First-principles data

crystal & symmetry & functional & result & experiment \\
\hline
CoGe2 & I4/mcm & DFT-r2SCAN & density 8.267 g/cm³; mean distance to the nearest neighbour 2.489 Å; lattice constant a 5.711 Å; lattice constant c 5.030 Å; mean distance from the Ge site to its 15 nearest neighbours 2.861 Å & CoGe2 (face-centered orthorhombic): density 7.5 g/cm³ \\
HfTa2 & P-62m & DFT-r2SCAN & density 15.28 g/cm³; mean distance to the nearest neighbour 2.934 Å; lattice constant a 5.177 Å; lattice constant c 5.060 Å; mean distance from the Ta site to its 12 nearest neighbours 3.022 Å & - \\
L12 PtAu3 & Pm-3m & DFT-r2SCAN & density 19.30 g/cm³; mean distance to the nearest neighbour 2.881 Å; lattice constant a 4.074 Å; mean distance from the Au site to its 12 nearest neighbours 2.881 Å & - \\
Na2MoO2S2 & C2/c & DFT-HSE06 & density 2.596 g/cm³; mean distance to the nearest neighbour 2.036 Å; lattice constant a 12.21 Å; lattice constant b 6.809 Å; lattice constant c 9.023 Å; β of the conventional cell 125.7 ° & - \\
In2Ga2N3As & Pm & DFT-r2SCAN & density 6.357 g/cm³; mean distance to the nearest neighbour 2.091 Å; lattice constant a 5.927 Å; lattice constant b 3.431 Å; lattice constant c 6.247 Å; β of the conventional cell 92.05 ° & - \\
TaV3C2N2 & P3m1 & DFT-PBEsol & density 8.539 g/cm³; mean distance to the nearest neighbour 2.095 Å; lattice constant a 2.856 Å; lattice constant c 10.62 Å; mean distance from the V site to its 6 nearest neighbours 2.085 Å & - \\
CsRbAlGaS4 & C2 & DFT-r2SCAN & density 3.049 g/cm³; mean distance to the nearest neighbour 2.601 Å; lattice constant a 7.466 Å; lattice constant b 12.06 Å; lattice constant c 5.821 Å; β of the conventional cell 112.9 ° & - \\
Hf2TaIrO8 & Cmm2 & DFT-r2SCAN & density 9.919 g/cm³; mean distance to the nearest neighbour 2.016 Å; lattice constant a 6.752 Å; lattice constant b 6.769 Å; lattice constant c 6.286 Å; mean distance from the Ta site to its 6 nearest neighbours 1.990 Å & - \\
HfWS2Te2 & P-6m2 & r2SCAN+rVV10 & density 7.927 g/cm³; mean distance to the nearest neighbour 2.643 Å; lattice constant a 3.528 Å; mean distance from the Hf site to its 6 nearest neighbours 2.563 Å & - \\
ZnCdSe2 & P4/mmm & DFT-r2SCAN & density 6.613 g/cm³; mean distance to the nearest neighbour 2.761 Å; lattice constant a 3.905 Å; lattice constant c 5.528 Å; mean distance from the Zn site to its 6 nearest neighbours 2.762 Å & - \\
AlRu & P4/mmm & DFT-r2SCAN & density 8.018 g/cm³; mean distance to the nearest neighbour 2.583 Å; lattice constant a 2.983 Å; lattice constant c 2.980 Å; mean distance from the Ru site to its 11 nearest neighbours 2.691 Å & AlRu (CsCl type (B2), Pm-3m): density 7.87 g/cm³ (theoretical density) \\
MgSnBi2 & I-42d & DFT-r2SCAN & density 6.175 g/cm³; mean distance to the nearest neighbour 2.896 Å; lattice constant a 6.732 Å; lattice constant c 13.31 Å; mean distance from the Mg site to its 4 nearest neighbours 2.887 Å & - \\
Zr2AgAl & Pmm2 & DFT-PBEsol & density 6.922 g/cm³; mean distance to the nearest neighbour 2.912 Å; lattice constant a 3.021 Å; lattice constant b 4.916 Å; lattice constant c 5.125 Å; mean distance from the Al site to its 12 nearest neighbours 2.989 Å & - \\
ZrAuAg4 & P6/mmm & DFT-r2SCAN & density 10.95 g/cm³; mean distance to the nearest neighbour 2.758 Å; lattice constant a 4.772 Å; lattice constant c 5.533 Å; mean distance from the Ag site to its 3 nearest neighbours 2.755 Å & - \\
LaZrAu2Ge2 & P-3m1 & DFT-r2SCAN & density 9.969 g/cm³; mean distance to the nearest neighbour 2.726 Å; lattice constant a 4.369 Å; lattice constant c 7.751 Å; mean distance from the Au site to its 7 nearest neighbours 2.837 Å & - \\
TiSi3O8 & Pmmm & DFT-r2SCAN & density 4.245 g/cm³; mean distance to the nearest neighbour 1.784 Å; lattice constant a 2.724 Å; lattice constant b 6.098 Å; lattice constant c 6.125 Å; mean distance from the Ti site to its 6 nearest neighbours 1.902 Å & - \\
Zr3In2Zn & P4/mmm & DFT-r2SCAN & density 7.595 g/cm³; mean distance to the nearest neighbour 3.010 Å; lattice constant a 3.119 Å; lattice constant c 12.78 Å; mean distance from the Zn site to its 12 nearest neighbours 2.973 Å & - \\
Ti4AgAl5 & P4/mmm & DFT-r2SCAN & density 4.481 g/cm³; mean distance to the nearest neighbour 2.818 Å; lattice constant a 2.837 Å; lattice constant c 19.99 Å; mean distance from the Ti site to its 8 nearest neighbours 2.825 Å & - \\
Zn5S2Se3 & R-3m & DFT-r2SCAN & density 5.878 g/cm³; mean distance to the nearest neighbour 2.596 Å; lattice constant a 3.684 Å; lattice constant c 45.28 Å; mean distance from the Zn site to its 6 nearest neighbours 2.609 Å & - \\
SbCrF6 & R-3 & DFT-r2SCAN & density 4.141 g/cm³; mean distance to the nearest neighbour 1.950 Å; lattice constant c 14.39 Å; mean distance from the Sb site to its 6 nearest neighbours 2.202 Å & - \\
LaOs2B2 & Fddd & DFT-r2SCAN & density 11.68 g/cm³; mean distance to the nearest neighbour 2.272 Å; lattice constant a 6.579 Å; lattice constant b 9.182 Å; lattice constant c 10.19 Å; mean distance from the Os site to its 4 nearest neighbours 2.137 Å & - \\
RuPt5 & Cmmm & DFT-r2SCAN & density 19.88 g/cm³; mean distance to the nearest neighbour 2.743 Å; lattice constant a 3.890 Å; lattice constant b 11.84 Å; lattice constant c 3.905 Å; mean distance from the Ru site to its 12 nearest neighbours 2.749 Å & - \\
KAlS2 & R-3m & DFT-r2SCAN & density 2.644 g/cm³; mean distance to the nearest neighbour 2.623 Å; lattice constant a 3.617 Å; lattice constant c 21.65 Å; mean distance from the Al site to its 6 nearest neighbours 2.459 Å & - \\
Bi3SbTe6 & Cm & r2SCAN+D3(BJ) & density 7.172 g/cm³; mean distance to the nearest neighbour 3.054 Å; lattice constant a 22.70 Å; lattice constant b 4.344 Å; lattice constant c 7.536 Å; β of the conventional cell 109.3 ° & - \\
Sc5GaN6 & Cm & DFT-r2SCAN & density 3.761 g/cm³; mean distance to the nearest neighbour 2.048 Å; lattice constant a 5.888 Å; lattice constant b 10.22 Å; lattice constant c 5.883 Å; β of the conventional cell 109.2 ° & - \\
RhSn & P63/mmc & DFT-PBEsol & density 9.800 g/cm³; mean distance to the nearest neighbour 2.665 Å; lattice constant a 3.906 Å; lattice constant c 5.685 Å; mean distance from the Sn site to its 6 nearest neighbours 2.665 Å & - \\
Cu2MnGeS2Te2 & Fmm2 & DFT-r2SCAN & density 5.184 g/cm³; mean distance to the nearest neighbour 2.388 Å; lattice constant a 8.095 Å; lattice constant b 8.122 Å; lattice constant c 11.19 Å; mean distance from the Mn site to its 4 nearest neighbours 2.588 Å & - \\
GaSb & - & DFT-r2SCAN & density 5.518 g/cm³; mean distance to the nearest neighbour 2.655 Å; lattice constant a 6.131 Å; mean distance from Ga to its 4 nearest neighbours 2.655 Å & density 5610 kg/m³, or 5.61 g/cm³ (zincblende, 298 K), a = 6.096 Å (zincblende, 298 K) \\
Mg7In & P-6m2 & DFT-r2SCAN & density 2.632 g/cm³; mean distance to the nearest neighbour 3.139 Å & - \\
RbBiTe2 & R-3m & DFT-PBEsol & density 6.036 g/cm³; mean distance to the nearest neighbour 3.263 Å; lattice constant a 4.538 Å; lattice constant c 25.43 Å; mean distance from the Te site to its 3 nearest neighbours 3.142 Å & - \\
Cs3Sc2AlSb3H3 & R3 & DFT-r2SCAN & density 3.802 g/cm³; mean distance to the nearest neighbour 2.317 Å; lattice constant a 8.166 Å; lattice constant c 20.05 Å; mean distance from the Cs site to its 3 nearest neighbours 2.976 Å & - \\
SrAg4In & F-43m & DFT-r2SCAN & density 8.184 g/cm³; mean distance to the nearest neighbour 2.987 Å; lattice constant a 8.013 Å; mean distance from the Ag site to its 6 nearest neighbours 2.833 Å & - \\